{"formula": "SnTiZrS6", "sg": "P3m1, no. 156", "case": "+1% uniaxial strain along [11-20]", "xc": "r2SCAN+D3(BJ)", "⟨ε⊥⟩ [%]": -0.187}